bare W(110) slab, reaction Mo(CO)6 → Mo(CO)5* + CO* at a full inhibitor layer of pyridine (bound by pyridine → C5H4N* + ½ H2; 4.7 per nm²), less one molecule per cell,, slab cell with a surface area of 1.48 nm² by rev-vdW-DF2//r²SCAN+rVV10 (remark: not checked against measurements; from a constrained structure, not a true saddle; other bonds change too; the inhibitors move aside, over an unknown barrier; the top may be a constrained point on the way into the layer) => ΔE‡ relative to the separated reactants -0.06 eV, increase in TS energy caused by the inhibitor, relative to the uninhibited surface, each at its best site 4.79 eV
amorphous sp²-BN, reaction B-N + NH3 → B-NH2 + H-N of one molecule with one B-N bond, lowest located in a site search for this bond type by PBE0-D3(BJ) on r²SCAN+rVV10 geometries (remark: barely checked against measurements; the glass is a bond-switching model; probably about 0.2 eV too low, to judge by coupled cluster on molecules) => barrier height ΔE‡ relative to the infinitely separated molecule and glass -1.14 eV
amorphous SiO2 with one OH group to six Si (modelled as Si36O75H6), reaction Si-OH + HCl → Si-Cl + H2O of one molecule with one Si-OH bond, at one 1.61 Å bond picked for a low transition state, with the attacked Si bonded to 4 O, and the leaving O to 1 H and 1 Si at an angle of 125° to the bond by rev-vdW-DF2 on r²SCAN+rVV10 geometries (remark: barely checked against measurements; the glass is a bond-switching model; probably about 0.2 eV too low, to judge by coupled cluster on molecules; the highest of 2 saddles) => barrier height ΔE‡ relative to the infinitely separated molecule and glass 0.62 eV, barrier height from the molecule's lowest-energy configuration adjacent to the bond 0.87 eV
α-cristobalite SiO₂(101) surface with 4.9 Cl atoms per nm², reaction Cl* + BuSH → SBu* + HCl (BuSH = butanethiol), slab cell with a surface area of 1.63 nm² by ωB97M-V//r²SCAN+rVV10 with a CCSD(T) cluster correction (remark: r2SCAN+rVV10 missed its lab check on barriers) => ΔE‡ relative to the separated reactants 1.14 eV